DFT results

PBEsol gives ordered PbZr0.5Hf0.5O3 (space group P4/mmm) (keeping the Pb2ZrTiO6 lattice) a directionally averaged hole effective mass (harmonic mean) of 0.417 mₑ.
PBE gives ordered Sn0.2Si0.8C (space group R3m) a directionally averaged hole effective mass (harmonic mean) of 0.612 mₑ.
r2SCAN gives La4N3F3 (space group P2/m) ((001)-plane biaxial strain: -4.5%, cell clamped out of plane) a directionally averaged hole effective mass (harmonic mean) of 1.017 mₑ, an E_strained − E_unstrained of 49.48 meV atom⁻¹ and an average in-plane normal stress (+ tensile, − compressive) of -11.03 GPa.
PBE+D3(BJ) gives SnPtS2Se2 (space group Pm) (remark: doubtful: the gap is so narrow that the bands may be inverted) a directionally averaged hole effective mass (harmonic mean) of 0.304 mₑ.
PBE predicts that Hf3N2O3 (space group Cmcm) (under an applied pressure of 6 GPa) has a directionally averaged hole effective mass (harmonic mean) of 0.978 mₑ.
RPBE predicts that InSc3O6 (space group Cm) has a directionally averaged hole effective mass (harmonic mean) of 3.073 mₑ.
WC predicts that YInB2N4 (space group P2/m) (remark: doubtful) has a directionally averaged hole effective mass (harmonic mean) of 0.690 mₑ.
PBE+D3(BJ) predicts that ordered WS1.75Se0.25 (space group Pm) (-1% [010] uniaxial strain) has a directionally averaged hole effective mass (harmonic mean) of 0.674 mₑ, an E_strained − E_unstrained of 1.426 meV atom⁻¹ and a uniaxial stress (tension positive) of -2.453 GPa.
PBE gives B2 rubidium bromide (uniaxial strain ∥ [110]: +2.25%, transverse dimensions constant) (remark: doubtful) a directionally averaged hole effective mass (harmonic mean) of 1.322 mₑ.
PBEsol predicts that ordered Ba0.5Ca0.5SnO3 (space group Pm) (remark: doubtful) has a directionally averaged hole effective mass (harmonic mean) of 1.103 mₑ.
PBE gives Sr2BiTaO6 (space group Pmm2) (at 8 GPa) (remark: doubtful) a directionally averaged hole effective mass (harmonic mean) of 1.306 mₑ.
PBEsol gives Bi2TaSbO8 (space group Cm) ((010)-plane biaxial strain: +1.5%, cell clamped out of plane) a directionally averaged hole effective mass (harmonic mean) of 1.433 mₑ, an E_strained − E_unstrained of 1.883 meV atom⁻¹ and an average in-plane normal stress (+ tensile, − compressive) of 1.757 GPa.
PBEsol predicts that LiBSiS4 (space group I-4) has a directionally averaged hole effective mass (harmonic mean) of 0.605 mₑ, a Voigt–Reuss–Hill shear modulus of 24.99 GPa, an aggregate Young's modulus Y (VRH) of 63.94 GPa, a second-order elastic constant C11 of 82.69 GPa and a second-order elastic constant C12 of 17.64 GPa.
r2SCAN gives ordered Na0.5Li0.5S (space group P3m1) a directionally averaged hole effective mass (harmonic mean) of 1.517 mₑ.
PBE gives Ti5SiN8 (space group I-4) (+2% [100] uniaxial strain) a directionally averaged hole effective mass (harmonic mean) of 1.387 mₑ, an E_strained − E_unstrained of 0.911 meV atom⁻¹ and a uniaxial stress (tension positive) of 1.205 GPa.
r2SCAN+rVV10 gives MgGe2ZrO5 (space group P3m1) (remark: doubtful) a directionally averaged hole effective mass (harmonic mean) of 4.146 mₑ.
PBE gives ordered AlP0.5As0.5 (space group Cm) a directionally averaged hole effective mass (harmonic mean) of 0.293 mₑ.
PBEsol+U+D3 predicts that CuSO3 (space group P21/m) (remark: doubtful) has a directionally averaged hole effective mass (harmonic mean) of 0.898 mₑ.
PBE+D3 predicts that hexagonal lithium zinc antimonide (remark: doubtful: the gap is so narrow that the bands may be inverted) has a directionally averaged hole effective mass (harmonic mean) of 0.116 mₑ.
TASK predicts that AlGa2N3 (space group Cc) (-1.5% uniaxial strain along [100]) has a directionally averaged hole effective mass (harmonic mean) of 0.565 mₑ.
rSCAN gives ZrHf3O8 (space group P-4m2) (remark: doubtful) a directionally averaged hole effective mass (harmonic mean) of 2.215 mₑ.
PBE predicts that a sheet of HfZrP2Br2 (remark: doubtful: the result may have an error that comes from the set-up or the analysis) has a directionally averaged hole effective mass (harmonic mean) of 1.020 mₑ.
PBEsol predicts that AgNCO (space group R3m) (keeping the NaNCO lattice) has a directionally averaged hole effective mass (harmonic mean) of 1.148 mₑ.
TASK predicts that NaMnBi (space group P4/nmm) (+0.75% (110) biaxial strain) has a directionally averaged hole effective mass (harmonic mean) of 0.316 mₑ and a max. atomic spin moment ms of 4.339 μB. In experiments on unstrained NaMnBi (PbFCl type, P4/nmm), the ordered moment is 4.58 μB (for Mn, extrapolated to 0 K).
r2SCAN predicts that ZrGeSi2O8 (space group P3m1) has a directionally averaged hole effective mass (harmonic mean) of 2.036 mₑ.
rev-vdW-DF2 gives Ge4SSe3 (space group Pm) (at 4 GPa) (remark: doubtful) a directionally averaged hole effective mass (harmonic mean) of 0.330 mₑ.
PBEsol gives ordered Ge0.5Si0.5SSe (space group C2) a directionally averaged hole effective mass (harmonic mean) of 1.049 mₑ, a Voigt–Reuss–Hill shear modulus of 15.27 GPa, an aggregate Young's modulus Y (VRH) of 37.40 GPa, a ν_VRH of 0.225 and an aggregate compressional wave velocity VP of 3.441 km/s.
PBEsol gives WMo3S3Se5 (space group P3m1) (-2.4% biaxial strain in the (0001) plane) (remark: doubtful: the gap is so narrow that the bands may be inverted) a directionally averaged hole effective mass (harmonic mean) of 1.251 mₑ.
optB88-vdW gives AlB3N3As (space group Pmm2) (remark: doubtful) a directionally averaged hole effective mass (harmonic mean) of 0.406 mₑ.
PBE predicts that HfSi3O8 (space group P2/m) has a directionally averaged hole effective mass (harmonic mean) of 1.659 mₑ.
r2SCAN gives SnPbHf2O6 (space group Amm2) a directionally averaged hole effective mass (harmonic mean) of 0.602 mₑ.
r2SCAN gives a sheet of HSnPO3 (+2.25% uniaxial strain in its plane, at right angles to a shortest lattice vector, other dimensions held) a directionally averaged hole effective mass (harmonic mean) of 1.946 mₑ, an E_strained − E_unstrained of 0.065 meV atom⁻¹ and a uniaxial membrane stress (negative in compression) of 0.294 N/m.